At the DFT-LDA level, Ga-site Al (Al_Ga) (6-fold site) in monoclinic Y3Cu2Ga9 (space group C2/m) (sublattice concentration 1/18) (remark: doubtful: the cells may differ in a second way, such as a distortion that only some of them made, so their differences needn't come from the stated change) shows a density of electronic states g(E) within roughly 0.4 eV on either side of the Fermi level of 0.330 states/eV per atom.
According to DFT (r2SCAN), a (110)-oriented surface of tetragonal Fe2AlSi (space group P4/mmm) (15.7 Å thin film) has a surface energy per unit area of 1.90 J/m².
At the DFT (r2SCAN) level, tetragonal WPt9In2 (space group P4/mmm) shows a density of electronic states g(E) within roughly 0.4 eV on either side of the Fermi level of 0.485 states/eV per atom.
According to r2SCAN+SOC, a (10-10)-oriented surface of hexagonal Zr3Rh2AuAl3 (space group P-62m) (6.3 Å thin film) has a density of electronic states g(E) within roughly 0.2 eV on either side of the Fermi level of 0.768 states/eV per atom.
According to DFT (r2SCAN), a (001)-oriented surface of tetragonal Ba4InO (space group I41/a) (4.5 Å thin film) has a density of electronic states g(E) within roughly 0.2 eV on either side of the Fermi level of 0.601 states/eV per atom.
According to DFT (r2SCAN), a (110)-oriented surface of orthorhombic Ce2Si7 (space group Cmmm) (11.4 Å thin film) (remark: doubtful: the average over energy may be far from the value at the Fermi level itself, and can even change the other way) has a density of electronic states g(E) within roughly 0.2 eV on either side of the Fermi level of 0.762 states/eV per atom.
At the hybrid DFT (HSE06) level, In-site Pb (Pb_In) (site 2 of 3) in monoclinic LaCu6In6 (space group C2/m) (sublattice concentration 1/12) shows a density of electronic states g(E) within roughly 0.4 eV on either side of the Fermi level of 0.239 states/eV per atom.
According to r2SCAN+rVV10, a (10-10)-oriented surface of hexagonal Pd5AgSn3 (space group P63/mcm) (13.7 Å thin film) has a workfunction of 4.78 eV.
At the hybrid DFT (HSE06) level, Cl-site S (S_Cl) in orthorhombic LuH2O2Cl (space group Pnma) (sublattice concentration 1/8) shows a lattice parameter along the a axis of 12.83 Å, a lattice constant b of 3.521 Å, a c of 6.232 Å, a mean distance between the dopant and its 3 nearest neighbours of 2.517 Å and a volumetric strain based on volume per atom of 0.339 %.
According to DFT (PBEsol), a (001)-oriented film of Ti4Nb2Mo (thickness ≈ 12 Å, indexed as {11-20} in the underlying hexagonal cell, Cr substituted for the outermost Nb) has a workfunction of 4.23 eV.
According to r2SCAN+rVV10, Te-site Br (Br_Te) (site 1 of 4) in trigonal TaMoSe2Te2 (space group P3m1) (sublattice concentration 1/12) (remark: doubtful: it includes the strain energy of another functional's geometry) has a substitutional energy of 0.22 eV.
At the optB88-vdW level, a (100)-oriented surface of orthorhombic Au2ZnAl2 (space group Pmmn) (10.7 Å thin film) shows a computed VBM–CBM gap of 0.00 eV.
At the optB88-vdW level, the neutral Sr vacancy (V_Sr) in tetragonal Sr2AuCu3Sn4 (space group P-4m2) (30-atom supercell, referenced to the pure elements) (remark: doubtful: it includes the strain energy of another functional's geometry) shows a defect formation energy of 3.66 eV.
At the DFT (r2SCAN) level, orthorhombic Pb2CdS3 (space group Immm) shows an E_f of -0.67 eV per atom.
At the DFT (r2SCAN) level, monoclinic TaMo3S6Te2 (space group Cm) shows a density of electronic states g(E) within roughly 0.4 eV on either side of the Fermi level of 0.272 states/eV per atom.
At the hybrid DFT (HSE06) level, hexagonal Fe6BSiGe (space group P-6) (remark: doubtful: it includes the strain energy of another functional's geometry) shows a ΔE_mix vs. P-62m Fe6BGe2 and P-62m Fe6BSi2 of -5.586 meV per atom.
At the HSE12s level, Ti-site Ta (Ta_Ti) in rhombohedral TiMo4 (space group R-3m) (sublattice concentration 1/7) shows a density of electronic states g(E) within roughly 0.4 eV on either side of the Fermi level of 0.430 states/eV per atom.
According to hybrid DFT (HSE06), the neutral S vacancy (V_S) (next to 1 Co and 3 Ni) in tetragonal FeCoNi4S8 (space group I-4m2) (periodic cell with 28 atoms) has a density of electronic states g(E) within roughly 0.4 eV on either side of the Fermi level of 0.358 states/eV per atom.
According to DFT (r2SCAN), tetragonal Ga2SnBi2 (space group I4/mmm) has an E_f of 0.20 eV per atom.
According to DFT (PBEsol), monoclinic Ba2Sr8Mg (space group C2/m) has an E_f of 0.02 eV per atom.
According to DFT (r2SCAN), a (101)-oriented surface of tetragonal CoGe2 (space group I4/mcm) (3.8 Å thin film) has a workfunction of 4.78 eV.
At the PBEsol+DMFT level, monoclinic VSCl (space group C2/m) shows a largest lasting magnetic moment of any d shell in the paramagnetic regime of 0.748 μ_B, a largest unscreened (instantaneous) d-shell local moment of 1.914 μ_B and a quasiparticle mass enhancement of 1.940.
According to r2SCAN+SOC, a (100)-oriented surface of monoclinic Pd8Al2Sb (space group C2/m) (13.2 Å thin film) has a workfunction of 4.50 eV.
At the DFT (PBEsol) level, Rh-site Pt (Pt_Rh) in triclinic Sr5RhAg2 (space group P-1) (sublattice concentration 1/4) shows a substitutional energy of -1.43 eV.
According to hybrid DFT (HSE06), neutral S on the Se site (S_Se) (site 1 of 2) in rhombohedral Cd4SSe2Te (space group R3m) (periodic cell with 32 atoms) has a computed widest gap in the density of states around E_F of 0.806 eV and a computed ε(lowest unoccupied) − ε(highest occupied) of 0.806 eV.
At the OFR2 level, a neutral Sc vacancy (site 4 of 4) in YSc4InN6 (space group Pm) (24-atom cell) (remark: doubtful: the moment doesn't fit the electron count, so bands are partly filled on this k-mesh) shows a net magnetic moment of the simulation cell (spin only) of 1.455 μ_B and a maximum local spin moment of 0.335 μ_B.
According to SevenNet-l3i5 (machine-learned potential), a (110)-oriented surface of tetragonal Mn8Si (space group I4/mmm) (15.6 Å thin film) has a surface energy per unit area of 2.83 J/m².
According to DFT (r2SCAN), Ag substituting for Cu in MgCu2O3 (space group Pmmn) (1 in 16) has a lattice parameter along the a axis of 4.044 Å, a lattice constant b of 9.402 Å, a c of 3.185 Å, a mean distance between the dopant and its 4 nearest neighbours of 2.175 Å and a volumetric strain based on volume per atom of 1.318 %.
According to hybrid DFT (HSE06), Pt-site Cd (Cd_Pt) (site 1 of 2) in Ni3Ti-type TiPt3 (sublattice concentration 1/24) has a substitutional energy of 1.49 eV.
At the rVV10 level, Te-site As (As_Te) (site 2 of 4) in trigonal Hf4ZrSe6Te4 (space group P3m1) (sublattice concentration 1/12) shows a substitutional energy of 0.91 eV.
At the DFT (r2SCAN) level, a (010)-oriented surface of monoclinic Ag4Al3 (space group Cm) (5.9 Å thin film) shows an average nearest-neighbour interatomic distance of 2.652 Å, a film thickness (nucleus to nucleus) of 4.615 Å and a shortest interatomic distance of 2.623 Å.
According to DFT (PBEsol), a neutral O interstitial in MnGa4Al (space group I4/mcm) (24-atom cell) has a density of electronic states g(E) within roughly 0.4 eV on either side of the Fermi level of 0.565 states/eV per atom, a spin polarisation near the Fermi level of -12.84 % and a maximum local spin moment of 1.228 μ_B.